Computed values

- ZrCoSi3 (Cmmm): r²SCAN average Bader charge of Zr 1.63 e, average Bader charge of Co -1.43 e, average Bader charge of Si -0.07 e
- C13H18BrNO2S (P-1): r2SCAN+rVV10 E_above_hull 175 meV/atom, atomisation energy per atom 4.56 eV atom⁻¹, ρ 1.65 g/cm³
- ZrNb2Al5 (I4/mmm): r²SCAN formation energy -0.46 eV atom⁻¹
- Ti4Co5Al (P4/mmm): r²SCAN g(E_F) 0.48 per eV per atom
- NiGeS3 (C2/m): r2SCAN+rVV10 atomic volume 20.2 A^3/atom
- Pd3Pt3In2 (Pmmm): r²SCAN unscreened Drude plasma energy 4.86 eV, lowest principal unscreened plasma frequency 4.59 eV, lowest plasmon energy 21.79 eV, plasmonic figure of merit −ε′/ε″ at 633 nm 0.35, total solar absorptance of an opaque surface 36 %, daylight transmittance of a 10 nm film 18 %
- La2NiAu3Ge4 (P-4m2): r²SCAN calculated VBM–CBM gap 0.00 eV
- Zr2Ti5NbCo2 (P4/mbm): r²SCAN magnitude of the Nb quadrupole coupling constant 63.9 MHz, highest Nb NQR frequency 10.6 MHz, cobalt electric field gradient (V_zz) 6.66 ×10²¹ V/m², asymmetry parameter of the electric field gradient at Co 0.29, magnitude of the Co quadrupole coupling constant 67.7 MHz, highest Co NQR frequency 14.4 MHz
- C8H8O (P2_1/c): HSE06 calculated VBM–CBM gap 4.31 eV
- K4CaMn3F12 (Im-3m): HSE06 size of the largest magnetic moment inside any manganese atomic sphere 4.21 Bohr magnetons
- C14H14CdN4S2 (P2_1/c): r2SCAN+rVV10 electron occupation of the 1s subshell per hydrogen atom 0.6, barycentre of the filled part of the H 1s band referenced to the valence band edge E_v -6.16 eV, electron occupation of the 3p subshell per sulfur atom 4.4, barycentre of the filled part of the S 3p band referenced to the valence band edge E_v -2.42 eV
- NaDyPd6O8 (Pm-3): r²SCAN total solar absorptance of an opaque surface 62 %, daylight transmittance of a 10 nm film 47 %, mean imaginary part of the interband dielectric function from 800 to 2500 nm 9.9